Computed values

formula; case; theory; remark; molecular adsorption energy (negative if bound) [eV]
β-Si3N4(0001) surface with OH and NH densities of 6.0 and 6.0 nm⁻², respectively; tricarbonyl(2,3-dimethylbutadiene)ruthenium adsorbed, 1.50 nm² cell; r²SCAN+rVV10; "not checked against measurements; the slab has a lower form"; -0.69
bare (0001) face of ruthenium; "tetrakis(tert-butoxo)hafnium adsorbed on a full inhibitor layer of pyridine (bound by pyridine → pyridine*; 2.5 per nm²), 1.57 nm² cell"; r²SCAN+rVV10; not checked against measurements; -1.23
amorphous Al2O3 with 7.2 OH/nm²; "MoO2Cl2 adsorbed on a full inhibitor layer of 1,2,4-triazole (bound by triazole + OH* → C2H2N3* + H2O; 2.7 per nm²), 1.11 nm² cell"; r²SCAN+rVV10; "not checked against measurements; one patch of a glass that a learned potential made; the slab has a lower form"; -1.37
bare (111) face of copper; (cyclopentadienyl)tris(dimethylamido)hafnium adsorbed, 0.88 nm² cell; r²SCAN+rVV10; crowded by its periodic images; -1.37
amorphous SiO2 with 4.1 OH/nm²; "tricarbonyl(trimethylenemethane)ruthenium adsorbed on a full inhibitor layer of CF3COOH (bound by CF3COOH + OH* → C2O2F3* + H2O; 3.4 per nm²), 1.45 nm² cell"; HSE06-D3(BJ)//r²SCAN+rVV10; "not checked against measurements; one patch of a glass that a learned potential made; the slab has a lower form"; -0.52
bare C54-phase TiSi2(001); "HfCl4 adsorbed on a full inhibitor layer of (dimethylamino)trimethylsilane (bound by SiMe3(NMe2) → SiC3H9* + C2H6N*; 1.3 per nm²), 1.57 nm² cell"; r²SCAN+rVV10; "not checked against measurements; it binds more strongly between the inhibitors; the slab has a lower form"; -0.66
bare W(110); (cyclopentadienyl)tris(dimethylamido)hafnium adsorbed, 1.13 nm² cell; r²SCAN+rVV10; "crowded by its periodic images; the adsorbed molecule has a nearly broken bond"; -4.16
bare (110) face of molybdenum; "MoCl5 adsorbed on a full inhibitor layer of benzenethiol (bound by PhSH → C6H5* + S* + ½ H2; 2.0 per nm²), 1.54 nm² cell"; rev-vdW-DF2//r²SCAN+rVV10; not checked against measurements; -2.14
Si(100)-(2×1), with one H on each dimer atom, carrying the product of MoO2Br2 → MoOBr2(H)* + O* (with what it took from the surface in brackets); H2 adsorbed, 1.18 nm² cell; r²SCAN+rVV10; not checked against measurements; -0.05
amorphous-like RuO2 layer on Ru(0001) with 3.8 surface OH per nm² (modelling Ru's native oxide); acetylacetone (enol) adsorbed, 1.57 nm² cell; optB88-vdW//r²SCAN+rVV10; "not checked against measurements; its electronic state is in doubt; one patch of a glass that a learned potential made"; -1.21
hydroxylated monoclinic ZrO2(-111) with 4.5 bridging OH nm⁻²; "MoCl5 adsorbed on a full inhibitor layer of butanethiol (bound by BuSH + OH* → C4H9S* + H2O; 3.0 per nm²), 1.33 nm² cell"; r²SCAN+rVV10; not checked against measurements; -2.35
H-passivated 4H-SiC(0001) with one H atom per top-layer Si; tetrakis(dimethylamido)hafnium adsorbed, 0.98 nm² cell; HSE06-D3(BJ)//r²SCAN+rVV10; "not checked against measurements; on the hexagonally stacked one of this polytype's two terraces"; -0.80
amorphous HfO2 with 6.7 OH/nm²; "tetrakis(dimethylamido)hafnium adsorbed on a full inhibitor layer of iodoethane (bound by EtI → C2H5* + I*; 1.7 per nm²), less one molecule per cell,, 1.19 nm² cell"; optB88-vdW//r²SCAN+rVV10; "not checked against measurements; includes a rearrangement of the surface; one patch of a glass that a learned potential made"; -1.62
amorphous Ta2O5 with 4.7 OH/nm²; tetrakis(dimethylamido)molybdenum adsorbed, 1.27 nm² cell; rev-vdW-DF2//r²SCAN+rVV10; "not checked against measurements; one patch of a glass that a learned potential made; the slab has a lower form"; -1.38
amorphous MoO3 slab with a surface OH density of 4.1 per nm², modeling the native oxide on molybdenum; acetic acid adsorbed, 1.46 nm² cell; HSE06-D3(BJ)//r²SCAN+rVV10; "not checked against measurements; one patch of a glass that a learned potential made"; -0.92
model native oxide of W: a-WO3, 4.1 OH nm⁻²; tetrakis(ethylmethylamido)hafnium adsorbed, 1.46 nm² cell; optB88-vdW//r²SCAN+rVV10; "not checked against measurements; one patch of a glass that a learned potential made"; -2.05